Calculated properties

crystal; symmetry; case; theory; result
BaSr2Ca4; P3m1; neutral Ba vacancy, 28-atom cell; DFT-HSE06; density of states within about 0.4 eV of the Fermi level 1.044 states/eV per atom
LaScHfPt2; I-4m2; -; DFT-r2SCAN; density of states within about 0.4 eV of the Fermi level 0.816 states/eV per atom
PtPdNi2Si2; P4mm; -; DFT-r2SCAN; "density of states within about 0.4 eV of the Fermi level 0.178 states/eV per atom; shear modulus (Hill average) 79.07 GPa; Young's modulus (Hill average) 211.4 GPa; elastic constant C11 277.4 GPa; elastic constant C12 182.5 GPa; elastic constant C13 163.2 GPa"
Sn2AsTe; R-3m; -; DFT-r2SCAN; density of states within about 0.4 eV of the Fermi level 0.441 states/eV per atom